Computed values

Formula, Space group, Functional, Result
Bi3TiNbO9, P21, r²SCAN shifted to the HSE06 gap + spin-orbit coupling, "refractive index at 589 nm nearly normal to the ab plane 2.47; n (E ∥ b, λ = 589 nm) 2.49; refractive index n at 5° from [100] (λ = 589 nm) 2.54"
orthorhombic Sr2VN3, "Cmce, orthorhombic", r²SCAN shifted to the HSE06 gap, "computed excess of the optical onset over the energy gap 0.01 eV; optical absorption edge at 10 μm⁻¹ (direct transitions only) 3.15 eV; linear absorption coefficient (direct transitions, 589 nm) 0.00 per μm; photovoltaic efficiency limit of a 0.5 μm film from direct optical transitions 12.6 %"
tetragonal ordered K0.5Na0.5MgP, "P4mm, tetragonal", r²SCAN shifted to the HSE06 gap, ordinary index no at 589 nm (E ⊥ c) 2.81; index of refraction for c-polarized light (589 nm) 2.72
orthorhombic YZrCo8B2, "Cmmm, orthorhombic", r²SCAN, DOS at the Fermi level 0.80 per eV per atom